According to HSE06, a Si dangling bond (backed by three C) with Sb in place of the Si near the interface of nitrided SiO2 on the polar faces of 4H-SiC (d = 0.7 Å into 4H-SiC, interface 1, 4H-SiC (0001) (Si face)/nitrided SiO2) (remark: one site in one model; this method missed its lab check) has an isotropic 121Sb hyperfine splitting constant of the atom bearing the most spin density, in the +1 charge state of 2547.2 MHz.